Computed values

## Ag6 Ca1 Sr2 in #191
AM05 results
computed energy gap: 0.0 eV

## Mo1 Re1 S2 Se2 in #6, atomically thin sheet, 1 layer
rev-vdW-DF2 results
computed energy gap: 0.0 eV

## Co1 Ge1 Zr1 in #62, (001) facet, 3.6 Å film
HSE06 results
computed energy gap: 0.0 eV

## Pt1 S3 Se1 Sn1 in #8
HSE06+D3(BJ) results
computed energy gap: 1.8 eV

## Ce1 In1 Pd2 in #194
mBEEF results
computed energy gap: 0.0 eV
lab value: band gap = 0 eV (a metal, no gap)

## As1 Ca2 Li8 P3 in #6
LDA results
computed energy gap: 0.9 eV

## TiW2 in I4/mmm, (001) surface, 14.2 Å film
r2SCAN results
computed energy gap: 0.0 eV

## Au1 C2 Cu1 V4 in #187, (11-20) facet, 7.2 Å film
PBEsol results
computed energy gap: 0.0 eV

## Ni2 Sn1 Te2 in #194
r²SCAN+D3(BJ) results
computed energy gap: 0.0 eV

## O4 Si1 Ti1 in #113, (100) facet, 6.6 Å film
PBEsol+DMFT results
computed energy gap: 3.0 eV

## Ba1 Zn2 in #74, (110) facet, 10.5 Å film
HSE06 results
computed energy gap: 0.0 eV

## In4 Rh1 in #123, (001) facet, 17.9 Å film
HSE06 results
computed energy gap: 0.0 eV

## CsZnInCl6 in P312, (11-20) surface, 12.9 Å film
LDA results
computed energy gap: 3.3 eV

## Sc2O3 in R-3c
PBEsol results
computed energy gap: 4.2 eV
lab value: Sc2O3 (Ia-3): band gap = 6.0 eV (approximate)

## Al5 P1 Sb4 in #160, (11-20) facet, 8.5 Å film
HSE06 results
computed energy gap: 1.4 eV

## Fe1 N2 in #58, (010) facet, 11.4 Å film
r2SCAN results
computed energy gap: 0.0 eV

## Cd1 Hg3 Te4 in #121
vdW-DF2 results
computed energy gap: 0.0 eV

## Ge3Se4 in C2/m, (010) surface, 7.4 Å film
HSE06 results
computed energy gap: 0.9 eV

## C2 Cd1 N2 S2 in #15
r2SCAN results
computed energy gap: 3.0 eV

## Hf3 S3 Se2 Te1 in #146
HSEsol results
computed energy gap: 1.0 eV

## In1 Pt2 Pu2 in #127
HSE03 results
remark: not the ground state
computed energy gap: 0.0 eV

## Fe1 K1 Mo2 O8 in #164, (10-10) facet, 9.8 Å film
PBEsol+DMFT results
computed energy gap: 0.8 eV

## Mo11 V1 in #71
r²SCAN+D3(BJ) results
computed energy gap: 0.0 eV

## Cd2 N3 Ta1 in #12
DD-r²SCANH results
computed energy gap: 2.2 eV